Calculated properties

According to PBEsol, the solute element Co at the (0001)-oriented free surface of Ru (space group P63/mmc) (unreconstructed vicinal (01-19) surface, close-packed B steps (triangular microfacet) alternating with A steps, mean terrace width 10.5 Å, Co substituting for a surface Ru atom at the terrace center, one Co per 8.1 Å of step length) (remark: converged only to about 0.04 eV) has a change in work function (Φ − Φ_clean) of 0.00 eV. According to PBEsol, an atomic I adsorbate on the (100)-oriented surface of Cu (space group Fm-3m) ((9 -1 1) vicinal without reconstruction, 11.4 Å wide terraces separated by steps running along [011], step-bound I with bonds to 2 edge Cu and 1 Cu at the bottom of the step, I–I spacing 7.6 Å along the step) (remark: converged only to about 0.04 eV) has a change in work function (Φ − Φ_clean) of 0.03 eV. At the PBEsol level, the solute In on the (111) surface of Al (space group Fm-3m) (unreconstructed, with the B step (close-packed, with a triangular microfacet), on the vicinal (332) surface with terraces 13.1 Å wide, one In per 8.5 Å of step, with In as an adatom on the terrace, in an hcp hollow) (remark: converged only to about 0.04 eV) shows a change in work function (Φ − Φ_clean) of -0.05 eV.